We ran DFT (r2SCAN) on orthorhombic AlPdSm (Pnma, orthorhombic) and found that its density of states at the Fermi energy is 0.47 per eV per atom.